Sn$_{4}$Ba$_{3}$P$_{6}$ in #11 by r2SCAN+rVV10 shifted to the HSE06 gap => refractive index n for 589 nm light polarised normal to (001) 3.64, refractive index along the a axis at 589 nm 3.87, refractive index n along [010] at λ = 589 nm 3.90
GaNa$_{3}$H$_{6}$ in #36 by r2SCAN shifted to the HSE06 gap => refractive index along the a axis at 589 nm 1.66, refractive index n along [010] at λ = 589 nm 1.67, refractive index n in the crystallographic c direction at λ = 589 nm 1.64